Simulation summary

At the PBEsol ΔSCF on r²SCAN geometries level, a Ca–vacancy defect pair (Ca(Al)–V(N)) in 2H-AlN (charge +2, atom: Ca with 4 N at 2.21 to 2.86 Å, part of the defect) (remark: such values missed their lab check, which had only other elements) shows a core-level Ca 2p binding-energy shift (relative to Ca on Al's site at charge -1) of 2.70 eV.